Calculated properties

Mg2RuGa (Imm2) | SCAN (remark: doubtful: it includes the strain energy of another functional's geometry) | formation enthalpy -0.3 eV/atom
AlAuHf (P63/mmc, hexagonal) | HSE12s | calculated energy gap 0.0 eV
Au2RbCs3Sb2 (Pm, monoclinic) | vdW-DF-cx | directional harmonic mean hole mass ⟨1/mh*⟩⁻¹ 1.169 mₑ
Al2GaB2Sb5 (R3m, rhombohedral), -1% uniaxial strain along [0001] | r²SCAN0 | calculated Eg^dir 0.995 eV | elastic strain energy 1.134 meV per atom | tension-positive uniaxial stress -1.530 GPa